Computed values

At the SOGGA level, AgHg₃ (Cmmm) shows a volume of 21 Å³ per atom.

At the r2SCAN meta-GGA level, Zn2SiO4 (Fd-3m) shows a one-third of the trace of the high-frequency dielectric tensor of 3.651, a polarization-averaged long-wavelength refractive index of 1.911 and an extraordinary minus ordinary refractive index of 0.000. When Zn2SiO4 (phase not stated) is measured, the size of the birefringence is 0.009 (at 589 nm, biaxial form). When Zn2SiO4 (willemite, R-3) is measured, the refractive index is 1.691 (at 589 nm).

According to optPBE-vdW, Sn₂Hf (Cmcm) (-2.25% biaxial strain in the (001) plane) has a volume of 23 Å³ per atom.

According to DFT-LDA, CdLiNaI₄ (P2/m) (remark: doubtful) has a mh* (harmonic average over directions) of 0.950 m_e.

At the SCAN level, Zr₃Mg (Pmmn) shows a D(E) averaged from about 0.2 eV below to about 0.2 eV above EF of 0.915 states/eV per atom.

At the DFT (PBEsol) level, SrGeF (R-3m) shows a formation energy from the elements of -2.2 eV/atom.

According to r²SCAN+D3(BJ), GaInSTe (P-3m1) (-1.5% biaxial strain in the (0001) plane) has a volume of 28 Å³ per atom.

At the DFT-LDA level, half-Heusler PtHfGe shows a conduction-band effective mass of 0.26 m_e.